Computed values

Compound, Symmetry, Functional, Result
monoclinic NaGaP, C2/m, GGA-PBEsol, density 3.23 g/cm³; energy above competing phases -9 meV/atom
MgSbF5, Cmcm, r2SCAN+rVV10, density 4.41 g/cm³; cohesive energy 4.27 eV/atom
cubic In4GeSe4, Pa-3, r2SCAN+rVV10, density 5.68 g/cm³; energy above competing phases 6 meV/atom; cohesive energy 3.40 eV/atom
orthorhombic HgCd2SeS2, Cmc21, r2SCAN+rVV10, density 5.98 g/cm³; energy above competing phases 29 meV/atom; cohesive energy 2.61 eV/atom
monoclinic BiScTe3, P21/m, r2SCAN+rVV10, density 6.33 g/cm³; energy above competing phases 26 meV/atom; cohesive energy 3.68 eV/atom
trigonal Sr7YBi16O48, P-31m, HSE, density 7.07 g/cm³; energy above competing phases 47 meV/atom
hexagonal UNiZn, P-62m, r²SCAN, density 11.86 g/cm³; energy above competing phases 47 meV/atom; cohesive energy 4.06 eV/atom; states at Fermi level 0.63 per eV per atom
Zn8Ta15MoN32, P1, r²SCAN, density 9.40 g/cm³; energy above competing phases 40 meV/atom; cohesive energy 6.13 eV/atom
monoclinic SnBr2F2, C2/c, r2SCAN+rVV10, density 4.23 g/cm³; energy above competing phases 10 meV/atom; cohesive energy 3.35 eV/atom
tetragonal ScAl2Si, P4/mmm, r²SCAN, density 3.21 g/cm³; energy above competing phases 93 meV/atom; cohesive energy 4.35 eV/atom; states at Fermi level 0.35 per eV per atom
RhCu3, I4/mmm, r²SCAN, density 10.03 g/cm³; energy above competing phases 39 meV/atom; cohesive energy 4.24 eV/atom; states at Fermi level 0.50 per eV per atom
V3GaC, Cmcm, r2SCAN+rVV10, density 6.55 g/cm³; cohesive energy 5.61 eV/atom; states at Fermi level 0.539 per eV per atom
rhombohedral ordered Hg0.5Zn0.5S, R3m, r²SCAN, density 6.06 g/cm³; energy above competing phases 53 meV/atom; cohesive energy 2.52 eV/atom
hexagonal Zr2TiN, P63/mmc, r²SCAN, density 6.03 g/cm³; energy above competing phases 157 meV/atom; cohesive energy 6.12 eV/atom; states at Fermi level 0.74 per eV per atom
monoclinic Bi5Ga2O12, C2/m, r²SCAN, density 8.88 g/cm³; energy above competing phases 58 meV/atom; cohesive energy 4.02 eV/atom; states at Fermi level 0.34 per eV per atom
AcH3, Fm-3m, optB86b-vdW, density 7.90 g/cm³; energy above competing phases -47 meV/atom